Q: What does vdW-DF2 give for N2H4 adsorbed on W(110), with half a layer of O in threefold hollows (2×1) (coverage 0.88 per nm², intact)?
A: The d_min(N_ads-W_surf) is 2.39 angstrom.